## β-Ga2O3 (C2/m) with Tl on 4.17% of the Ga sites (1.6×10²¹ cm⁻³), periodic array of neutral dopants, site beside 6 O, at the undoped r2SCAN lattice, site symmetry m, no spin-orbit coupling
TASK on r2SCAN geometries results
remark: not checked against measurements
number of itinerant carriers in the host bands per dopant: 0.00

## Sn-substituted Si3Ge (P-4m2, 3.12% of Ge atoms replaced, dopant density 3.8×10²⁰ cm⁻³), ordered alloy, neutral dopants in a periodic supercell, undoped r2SCAN lattice parameters, without SOC
HSE06 on r2SCAN geometries results
remark: not checked against measurements
number of itinerant carriers in the host bands per dopant: 0.00
theoretical Eg (undoped host): 0.905 eV
theoretical minimum filled-to-empty band gap E_gap of the doped material across the Brillouin-zone sampling points: 0.885 eV

## Si (Fd-3m) with Ge on 1.56% of the Si sites (7.7×10²⁰ cm⁻³), periodic array of neutral dopants, at the undoped r2SCAN lattice, no spin-orbit coupling
TASK on r2SCAN geometries results
remark: not checked against measurements
number of itinerant carriers in the host bands per dopant: 0.00

## Ti-substituted SnO2 (P42/mnm, Sn-site dopant fraction x = 6.25%, N_Ti = 1.7×10²¹ cm⁻³), periodic dopants in the neutral charge state, lattice vectors of the r2SCAN-relaxed undoped host, spin-orbit effects omitted
HSE06 on r2SCAN geometries results
remark: not checked against measurements
number of itinerant carriers in the host bands per dopant: 0.00
theoretical Eg (undoped host): 2.827 eV
theoretical minimum filled-to-empty band gap E_gap of the doped material across the Brillouin-zone sampling points: 2.985 eV

## InGaZnO4 (R3m) containing 1.4×10²¹ cm⁻³ of Se_O defects (2.78% of O sites), crystal with Ga and Zn in separate layers, periodic array of neutral dopants, site beside 1 Ga and 3 Zn, at the undoped r2SCAN lattice, site symmetry m, no spin-orbit coupling
HSE06 on r2SCAN geometries results
remark: not checked against measurements; another form is close in energy, and other methods may prefer it
number of itinerant carriers in the host bands per dopant: 0.00
theoretical minimum filled-to-empty band gap E_gap of the doped material across the Brillouin-zone sampling points: 2.252 eV

## hexagonal SiC (4H, P6₃mc) with 1.0×10²¹ Al atoms/cm³ occupying 2.08% of the C positions, neutral dopants periodically arranged on hexagonal sites (4 Si neighbors, symmetry 3m), undoped lattice constants from r2SCAN, SOC omitted
LAK on r2SCAN geometries results
remark: not checked against measurements; another form is close in energy, and other methods may prefer it; one dopant per cell can't show mixed charge states
number of itinerant carriers in the host bands per dopant: 0.00

## GaN (hexagonal, P63mc) with 6.25% Ge occupancy on the N site (2.7×10²¹ cm⁻³), periodic dopants in the neutral charge state, lattice vectors of the r2SCAN-relaxed undoped host, spin-orbit effects omitted
HSE06 on r2SCAN geometries results
remark: not checked against measurements; one dopant per cell can't show mixed charge states
number of itinerant carriers in the host bands per dopant: 0.00

## InGaZnO4 (R3m) containing 3.1×10²¹ cm⁻³ of Al_In defects (25% of In sites), Ga/Zn layer-ordered crystal, periodic neutral dopants, pristine r2SCAN cell, no SOC
HSE06 on r2SCAN geometries results
remark: not checked against measurements
number of itinerant carriers in the host bands per dopant: 0.00
theoretical Eg (undoped host): 2.996 eV
theoretical minimum filled-to-empty band gap E_gap of the doped material across the Brillouin-zone sampling points: 3.007 eV

## diamond (space group Fd-3m) doped with 0.781 at.% substitutional nitrogen on carbon sites (1.4×10²¹ atoms/cm³), neutral dopant in a 3m configuration, repeated periodically, cell clamped at the dopant-free r2SCAN lattice, SO coupling ignored
LAK on r2SCAN geometries results
remark: not checked against measurements; one dopant per cell can't show mixed charge states
number of itinerant carriers in the host bands per dopant: 0.00

## gallium-doped 3C-SiC (F-43m) with [Ga_C] = 4.5×10²⁰ cm⁻³ (0.926% of that sublattice), periodic dopants in the neutral charge state, lattice vectors of the r2SCAN-relaxed undoped host, spin-orbit effects omitted
r2SCAN results
remark: not checked against measurements; one dopant per cell can't show mixed charge states
number of itinerant carriers in the host bands per dopant: 0.00

## bulk Ge (Fd-3m) containing Si_Ge defects at a site fraction of 1.85% (8.1×10²⁰ cm⁻³), periodic arrangement of neutral dopant atoms, undoped bulk r2SCAN cell dimensions, without spin-orbit coupling, E_CBM evaluated at L
TASK on r2SCAN geometries results
remark: not checked against measurements
number of itinerant carriers in the host bands per dopant: 0.00

## hexagonal SiC (4H, P6₃mc) with 3.0×10²¹ N atoms/cm³ occupying 6.25% of the Si positions, neutral impurity under periodic boundary conditions, cubic-like (k) site surrounded by 4 C, site-symmetry group m (Cs), cell held at the undoped r2SCAN lattice, without spin-orbit coupling
LAK on r2SCAN geometries results
remark: not checked against measurements; another form is close in energy, and other methods may prefer it; one dopant per cell can't show mixed charge states
number of itinerant carriers in the host bands per dopant: 0.00

## 3C-SiC (F-43m) with Sn on 3.7% of the Si sites (1.8×10²¹ cm⁻³), periodic array of neutral dopants, at the undoped r2SCAN lattice, no spin-orbit coupling
LAK on r2SCAN geometries results
remark: not checked against measurements
number of itinerant carriers in the host bands per dopant: 0.00

## In2O3 (Ia-3) with Ga on 1.56% of the In sites (4.8×10²⁰ cm⁻³), periodic array of neutral dopants, site beside 6 O, at the undoped r2SCAN lattice, site symmetry -3, no spin-orbit coupling
TASK on r2SCAN geometries results
remark: not checked against measurements; another form is close in energy, and other methods may prefer it
number of itinerant carriers in the host bands per dopant: 0.00

## 3C-SiC (space group F-43m) doped with 1.5×10²¹ cm⁻³ Ge occupying 3.12% of the Si sites, periodic dopants in the neutral charge state, lattice vectors of the r2SCAN-relaxed undoped host, spin-orbit effects omitted
r2SCAN results
remark: not checked against measurements
number of itinerant carriers in the host bands per dopant: 0.00

## bulk Ge (Fd-3m) containing Si_Ge defects at a site fraction of 1.56% (6.8×10²⁰ cm⁻³), periodic arrangement of neutral dopant atoms, undoped bulk r2SCAN cell dimensions, without spin-orbit coupling, E_CBM evaluated at L
LAK on r2SCAN geometries results
remark: not checked against measurements
number of itinerant carriers in the host bands per dopant: 0.00

## P6_3mc ZnO with a substitutional Sn_Zn concentration of 8.8×10²⁰ cm⁻³ (2.08% of Zn sites), periodic dopants in the neutral charge state, lattice vectors of the r2SCAN-relaxed undoped host, spin-orbit effects omitted
HSE06 on r2SCAN geometries results
remark: not checked against measurements; one dopant per cell can't show mixed charge states
number of itinerant carriers in the host bands per dopant: 0.00

## C-substituted Si3Ge (P-4m2, 6.25% of Ge atoms replaced, dopant density 7.5×10²⁰ cm⁻³), ordered alloy, neutral dopants in a periodic supercell, undoped r2SCAN lattice parameters, without SOC
r2SCAN results
remark: not checked against measurements
number of itinerant carriers in the host bands per dopant: 0.00

## β-Ga2O3 (C2/m) with Tl on 8.33% of the Ga sites (3.2×10²¹ cm⁻³), periodic array of neutral dopants, site beside 6 O, at the undoped r2SCAN lattice, site symmetry m, no spin-orbit coupling
LAK on r2SCAN geometries results
remark: not checked against measurements
number of itinerant carriers in the host bands per dopant: 0.00

## bulk Si (Fd-3m) containing N_Si defects at a site fraction of 0.781% (3.9×10²⁰ cm⁻³), neutral dopant in a 3m configuration, repeated periodically, cell clamped at the dopant-free r2SCAN lattice, SO coupling ignored
r2SCAN results
remark: not checked against measurements; another form is close in energy, and other methods may prefer it; one dopant per cell can't show mixed charge states
number of itinerant carriers in the host bands per dopant: 0.00

## β-Ga2O3:Nb (C2/m) with [Nb] = 3.2×10²¹ cm⁻³ (8.33% of the Ga sites), ordered neutral dopants, site CN = 6 (O neighbors), undoped-host lattice (r2SCAN), site sym. m, w/o SOC
HSE06 on r2SCAN geometries results
remark: not checked against measurements; one dopant per cell can't show mixed charge states
number of itinerant carriers in the host bands per dopant: 0.00

## SiGe (F-43m) with C on 3.7% of the Ge sites (8.7×10²⁰ cm⁻³), ordered alloy, periodic array of neutral dopants, at the undoped r2SCAN lattice, no spin-orbit coupling
TASK on r2SCAN geometries results
remark: not checked against measurements
number of itinerant carriers in the host bands per dopant: 0.00

## InGaZnO4 (R3m) with [Al_Ga] = 4.9×10²⁰ cm⁻³ (4% of all Ga sites), Ga/Zn layer-ordered crystal, periodic neutral dopants, pristine r2SCAN cell, no SOC
LAK on r2SCAN geometries results
remark: not checked against measurements
number of itinerant carriers in the host bands per dopant: 0.00

## InGaZnO4 (R3m) with [Sb_Ga] = 4.9×10²⁰ cm⁻³ (4% of all Ga sites), Ga/Zn layer-ordered crystal, periodic neutral dopants, pristine r2SCAN cell, no SOC
r2SCAN results
remark: not checked against measurements; one dopant per cell can't show mixed charge states
number of itinerant carriers in the host bands per dopant: 0.00